Simulation summary

With DFT (LDA), we obtain for Sr$_2$PbSnF$_8$ (P4mm) a volume of 15.0 Å³ per atom.
With DFT (LDA), we obtain for GeBiSbSe$_4$ (I$\bar{4}$m2) a volume of 25.9 Å³ per atom.
Calculations on WMoSe4 (P-6m2) (-1.2% biaxial strain in the (0001) plane) with rev-vdW-DF2 yield a hole mass (harmonic mean over directions) of 1.012 m_e, an energy relative to the unstrained cell of 4.169 meV/atom and a mean in-plane stress, positive in tension of -2.705 GPa.
Calculations on RuNiAl$_2$ (P4/mmm) (+1.6% axial strain in the [001] direction) with DFT-PBE yield a volume of 13.0 Å³ per atom.
Calculations on Hf2ZrTiO8 (Pmm2) (at 15 GPa) with hybrid DFT (HSE06) yield a calculated band gap of 3.92 eV.
Calculations on Ir2GeSi (P4/mmm) with SCAN yield a density of states within about 0.2 eV of the Fermi level of 0.432 states/eV per atom and a mean Fermi velocity of 6.563 10⁵ m/s.
With DFT-PBE, we obtain for In$_2$TeS (Ima2) (sheared by +2.25% between the [100] and [010] axes) a calculated band gap of 0.00 eV.
With DFT-PBE, we obtain for MnCrAl$_2$ (Fm$\bar{3}$m) a calculated band gap of 0.00 eV.
With DFT (LDA), we obtain for Ge2SiC (P3m1) a volume of 15.6 Å³ per atom.
With DFT (r2SCAN), we obtain for InNa$_3$Se$_2$ (Pmmm) (pressure: 1 GPa) (remark: doubtful: the k-mesh, or the interpolation on it, may be too coarse) a lattice constant b of 5.346 Å, a density of 3.169 g/cm³, a mean distance to the nearest neighbour of 2.732 Å, a shortest distance from Se to its first shell of neighbours of 2.673 Å and a change in volume of -5.191 %.
With DFT-PBEsol, we obtain for Hf2ZrS6 (C2/m) (+1% biaxial strain in the (001) plane) (remark: doubtful) an electron effective mass of 0.61 electron masses.
With DFT-PBEsol, we obtain for Fe4PtNi3 (I4/mmm) a formation energy of -0.08 eV per atom.